Simulation summary

We ran r²SCAN+rVV10 on a vacancy of S beside a vacancy of S across the layer in free-standing monolayer 1T-SnS2 (remark: such values missed their lab check) and found that its transition level above valence band (0/-1) is 2.30 eV, its transition level below conduction band (0/-1) is -0.35 eV, its transition level relative to the vacuum level (0/-1) is -4.81 eV, its transition level above valence band (-1/-2) is 2.68 eV, its transition level below conduction band (-1/-2) is -0.73 eV and its transition level relative to the vacuum level (-1/-2) is -4.43 eV. When Ge_Si-V_Si in diamond cubic elemental silicon (Fd-3m, no. 227) (spin magnetic moments of 0 and 1 μB in charge states +2 and +1, respectively) is calculated with HISS (remark: this method missed its lab check), the transition level above valence band (+2/+1) is 0.18 eV and the transition level below conduction band (+2/+1) is 1.24 eV.